Computed values

WC gives ordered Mg0.2Cd0.8Se (space group I-4m2, #119) a reciprocal of the direction-averaged inverse hole effective mass of 0.234 m_e.
DFT-PBEsol predicts that ordered Cs0.5K0.25Rb0.25CaSb (space group I4mm, #107) (remark: doubtful) has a reciprocal of the direction-averaged inverse hole effective mass of 0.898 m_e.